Q: What does DFT (r2SCAN) give for an O atom (bonded to 1 In and 2 Ga; 2.86 Å from the defect) at interstitial H (charge -1; as H on metal; nearest metals Ga at 1.7 Å, Zn at 1.8 Å, Ga at 2.9 Å, Zn at 2.9 Å and Ga at 3.2 Å) in amorphous InGaZnO4 (remark: not checked against measurements; a learned potential made the glass; usually not the lowest form at this charge; without the cell's charged background, about 0.2 eV higher per unit of positive charge; with the core hole its sign may differ)?
A: The O 1s binding energy shift in the initial-state approximation, relative to the O mean in the pristine film is -0.02 eV and the O 1s binding energy shift without final-state effects, relative to the same atom in the absence of the defect is -0.14 eV.